Computed values

Ni on the Ru site at the coincidence interface between RuAl(110) and O-terminated α-quartz SiO2(0001), one solute atom per 1.26 nm², matched at 10:6 surface cells, rotated by 0°, SiO2 strained by 1.1% and -1% | RPBE (remark: not checked against measurements; an idealized interface, with no sites tried inside the SiO2; the partner has distorted; the host has moments that may be an artifact; the interface was relaxed in a higher electronic state) | lowest segregation energy, referenced to a substitutional site in bulk RuAl (negative values favour segregation) -0.66 eV
Co_Ru substitutional defect at the Σ7 (321)[-111] symmetric tilt GB in RuAl (CsCl type), one solute atom per 1.00 nm² | r2SCAN (remark: not checked against measurements) | lowest segregation energy, referenced to a substitutional site in bulk RuAl (negative values favour segregation) -0.46 eV